Relaxed structures from a DFT study of the gas-phase protolysis IrCl(CO)3 + HN(CH3)2 → Ir(N(CH3)2)(CO)3 + HCl

They can include metastable forms and fragments. Learned potentials proposed many of the starting structures.

The reactants' complex (5 C, 1 Cl, 7 H, 1 Ir, 1 N and 3 O atoms, singlet), relaxed in ωB97X-D3(BJ):
18
pbc="F F F"
Ir -0.764 0.105 1.212
C -1.732 -1.393 0.667
O -2.314 -2.311 0.31
C 0.219 -0.9 2.528
O 0.758 -1.444 3.373
C -2.309 1.252 1.111
O -3.222 1.936 1.149
Cl 0.464 2.017 1.922
C -0.085 0.128 -1.971
H -0.322 -0.945 -2.021
H -1.023 0.695 -2.049
H 0.565 0.381 -2.828
N 0.562 0.424 -0.688
H 0.69 1.427 -0.589
C 1.878 -0.216 -0.562
H 2.538 0.035 -1.412
H 1.749 -1.308 -0.526
H 2.348 0.118 0.373
